DFT results

Calculations on a V_O (q = 0) center (site 5 of 8) in Ti3SiO8 [No. 6] (supercell size: 24 atoms, reference: pure elements) with HSE06 (remark: doubtful: it includes the strain energy of another functional's geometry) yield a ΔE_f of 5.40 eV.

Calculations on a Mg_i (q = 0) center in Mg2RhIn3 [No. 51] (supercell size: 24 atoms, reference: pure elements) with r²SCAN+D3(BJ)-ATM yield a ΔE_f of 1.47 eV.

Calculations on a S_i (q = 0) center in Cu2Cr3SbS8 [No. 166] (supercell size: 28 atoms, reference: pure elements) with MACE-MPA-0 (machine-learned potential) yield a ΔE_f of 2.16 eV.

With PBEsol, we obtain for a V_Li (q = 0) center in LiCu3MnS4 [No. 215] (supercell size: 36 atoms, reference: pure elements) a ΔE_f of 1.74 eV.

Calculations on a neutral Sc vacancy in ScV3B8 [P6/mmm] (48-atom cell, from the pure elements) with HSE06 (remark: doubtful: it includes the strain energy of another functional's geometry) yield a ΔE_f of 4.66 eV.

With MACE-MPA-0 (machine-learned potential), we obtain for an O_i (q = 0) center in SnSi11 [No. 157] (Si-rich limit, 36-atom supercell) (remark: doubtful) a ΔE_f of -2.86 eV.

With r²SCAN+D3(BJ), we obtain for a V_Bi (q = 0) center (6-fold site) in a sheet of Bi2Te3 (Bi-rich limit, 30-atom supercell) (remark: doubtful: it includes the strain energy of another functional's geometry) a ΔE_f of 2.41 eV.

With r²SCAN+SOC, we obtain for an Ag_Au (q = 0) center (next to 6 Ag, 4 Au and 2 Ge) in Au6Ag5Ge [No. 71] (supercell size: 36 atoms, reference: pure elements) (remark: doubtful: it includes the strain energy of another functional's geometry) a ΔE_f of 0.02 eV.

With vdW-DF, we obtain for a neutral Mg vacancy (site 2 of 2) in Mg3Zn4O7 [C2] (28-atom cell, from the pure elements) (remark: doubtful: it includes the strain energy of another functional's geometry) a ΔE_f of 8.44 eV.

With PBEsol, we obtain for a V_Pd (q = 0) center in PdZnF4 [No. 82] (supercell size: 24 atoms, reference: pure elements) (remark: doubtful) a ΔE_f of 1.59 eV.

Calculations on a neutral S vacancy (site 8 of 9) in Hf4ZrS9Te [P3m1] (45-atom cell, from the pure elements) with r²SCAN+rVV10+SOC (remark: doubtful: it includes the strain energy of another functional's geometry) yield a ΔE_f of 4.02 eV.

With MACE-MPA-0 (machine-learned potential), we obtain for an Au_Ge (q = 0) center in BaAuGe [No. 194] (supercell size: 24 atoms, reference: pure elements) a ΔE_f of -0.06 eV.

Calculations on a V_In (q = 0) center (site 1 of 3) in In3Al2N3As2 [No. 8] (supercell size: 30 atoms, reference: pure elements) with r2SCAN yield a ΔE_f of 2.02 eV.

Calculations on a V_Hg (q = 0) center (next to 1 S and 3 Se) in Hg2Zn5S4Se3 [No. 8] (supercell size: 42 atoms, reference: pure elements) with r2SCAN yield a ΔE_f of 1.30 eV.

Calculations on a neutral Ca-on-In antisite (5-fold site) in Ca2Zn4In3Ga [P-4m2] (30-atom cell, from the pure elements) with PET-MAD-S 1.6 (machine-learned potential) yield a ΔE_f of 0.62 eV.

With HSE06, we obtain for a Cu_Sn (q = 0) center (3-fold site) in ZrCuSn [No. 157] (supercell size: 27 atoms, reference: pure elements) (remark: doubtful: it includes the strain energy of another functional's geometry) a ΔE_f of 1.23 eV.